HSE12s gives the TaNb10 (100) surface (space group C2/m) (16.2 Å film) a vacuum work function of 3.97 eV.